Calculated properties

r2SCAN+rVV10 run on amorphous arsenic-selenium (46 at.% As and 54 at.% Se) (remark: a learned potential made the glass) finished: harmonic lattice specific heat C_V at 100 K = 0.225 J g⁻¹ K⁻¹, harmonic lattice specific heat C_V at 150 K = 0.269 J g⁻¹ K⁻¹, harmonic lattice specific heat C_V at 200 K = 0.290 J g⁻¹ K⁻¹, harmonic lattice specific heat C_V at 250 K = 0.301 J g⁻¹ K⁻¹, harmonic lattice specific heat C_V at room temperature = 0.307 J g⁻¹ K⁻¹, harmonic lattice specific heat C_V at 400 K = 0.314 J g⁻¹ K⁻¹
DFT (r2SCAN) run on cobalt-zirconium-boron-phosphorus glass (55 at.% Co, 8 at.% Zr, 19 at.% B and 18 at.% P) (remark: a learned potential made the glass) finished: harmonic lattice specific heat C_V at 100 K = 0.214 J g⁻¹ K⁻¹, harmonic lattice specific heat C_V at 150 K = 0.311 J g⁻¹ K⁻¹, harmonic lattice specific heat C_V at 200 K = 0.374 J g⁻¹ K⁻¹, harmonic lattice specific heat C_V at 250 K = 0.415 J g⁻¹ K⁻¹, harmonic lattice specific heat C_V at room temperature = 0.442 J g⁻¹ K⁻¹, harmonic lattice specific heat C_V at 400 K = 0.474 J g⁻¹ K⁻¹
r2SCAN+rVV10 run on amorphous Ta50La30Nb11Ti9 oxide (remark: a learned potential made the glass) finished: harmonic lattice specific heat C_V at 500 K = 0.387 J g⁻¹ K⁻¹, harmonic lattice specific heat C_V at 600 K = 0.400 J g⁻¹ K⁻¹
r2SCAN+rVV10 run on amorphous Al-Si-O (cation ratio Al:Si = 69:31) (remark: a learned potential made the glass) finished: harmonic lattice specific heat C_V at 100 K = 0.238 J g⁻¹ K⁻¹, harmonic lattice specific heat C_V at 150 K = 0.405 J g⁻¹ K⁻¹, harmonic lattice specific heat C_V at 200 K = 0.550 J g⁻¹ K⁻¹, harmonic lattice specific heat C_V at 250 K = 0.671 J g⁻¹ K⁻¹, harmonic lattice specific heat C_V at room temperature = 0.769 J g⁻¹ K⁻¹, harmonic lattice specific heat C_V at 400 K = 0.910 J g⁻¹ K⁻¹
DFT (r2SCAN) run on amorphous Fe60Co28Zr12 (remark: a learned potential made the glass) finished: harmonic lattice specific heat C_V at 100 K = 0.232 J g⁻¹ K⁻¹, harmonic lattice specific heat C_V at 150 K = 0.309 J g⁻¹ K⁻¹, harmonic lattice specific heat C_V at 200 K = 0.347 J g⁻¹ K⁻¹, harmonic lattice specific heat C_V at 250 K = 0.367 J g⁻¹ K⁻¹, harmonic lattice specific heat C_V at room temperature = 0.379 J g⁻¹ K⁻¹, harmonic lattice specific heat C_V at 400 K = 0.392 J g⁻¹ K⁻¹
r2SCAN+rVV10 run on amorphous Pb-Ge-Bi-Nb-O (cation ratio Pb:Ge:Bi:Nb = 42:25:21:12) (remark: a learned potential made the glass) finished: harmonic lattice specific heat C_V at 500 K = 0.312 J g⁻¹ K⁻¹, harmonic lattice specific heat C_V at 600 K = 0.320 J g⁻¹ K⁻¹
r2SCAN+rVV10 run on amorphous Ge/Si-doped ZnO (13 cation % Ge and 10 cation % Si) (remark: a learned potential made the glass) finished: harmonic lattice specific heat C_V at 100 K = 0.239 J g⁻¹ K⁻¹, harmonic lattice specific heat C_V at 150 K = 0.338 J g⁻¹ K⁻¹, harmonic lattice specific heat C_V at 200 K = 0.414 J g⁻¹ K⁻¹, harmonic lattice specific heat C_V at 250 K = 0.471 J g⁻¹ K⁻¹, harmonic lattice specific heat C_V at room temperature = 0.513 J g⁻¹ K⁻¹, harmonic lattice specific heat C_V at 400 K = 0.569 J g⁻¹ K⁻¹
r2SCAN+rVV10 run on amorphous tin-germanium-tellurium (12 at.% Sn, 25 at.% Ge and 63 at.% Te) (remark: a learned potential made the glass) finished: harmonic lattice specific heat C_V at 100 K = 0.180 J g⁻¹ K⁻¹, harmonic lattice specific heat C_V at 150 K = 0.200 J g⁻¹ K⁻¹, harmonic lattice specific heat C_V at 200 K = 0.209 J g⁻¹ K⁻¹, harmonic lattice specific heat C_V at 250 K = 0.213 J g⁻¹ K⁻¹, harmonic lattice specific heat C_V at room temperature = 0.215 J g⁻¹ K⁻¹, harmonic lattice specific heat C_V at 400 K = 0.218 J g⁻¹ K⁻¹
r2SCAN+rVV10 run on amorphous Ti-W-Si-Nb-O (cation ratio Ti:W:Si:Nb = 51:22:15:12) (remark: a learned potential made the glass) finished: harmonic lattice specific heat C_V at 100 K = 0.197 J g⁻¹ K⁻¹, harmonic lattice specific heat C_V at 150 K = 0.302 J g⁻¹ K⁻¹, harmonic lattice specific heat C_V at 200 K = 0.384 J g⁻¹ K⁻¹, harmonic lattice specific heat C_V at 250 K = 0.448 J g⁻¹ K⁻¹, harmonic lattice specific heat C_V at room temperature = 0.497 J g⁻¹ K⁻¹, harmonic lattice specific heat C_V at 400 K = 0.563 J g⁻¹ K⁻¹
r2SCAN+rVV10 run on amorphous silicon-nitrogen-oxygen-hydrogen (55 at.% Si, 22 at.% N, 6 at.% O and 17 at.% H, mass density 2.617 g cm⁻³) (remark: a learned potential made the glass) finished: harmonic lattice specific heat C_V at 500 K = 0.986 J g⁻¹ K⁻¹, harmonic lattice specific heat C_V at 600 K = 1.05 J g⁻¹ K⁻¹
r2SCAN+rVV10 run on amorphous (Ge0.55Si0.45)O2 (remark: a learned potential made the glass; the cells have voids) finished: harmonic lattice specific heat C_V at 500 K = 0.725 J g⁻¹ K⁻¹, harmonic lattice specific heat C_V at 600 K = 0.765 J g⁻¹ K⁻¹
r2SCAN+rVV10 run on amorphous La23.4Hf10.4Al9.5O29.5N27.2 (remark: a learned potential made the glass) finished: harmonic lattice specific heat C_V at 500 K = 0.364 J g⁻¹ K⁻¹, harmonic lattice specific heat C_V at 600 K = 0.374 J g⁻¹ K⁻¹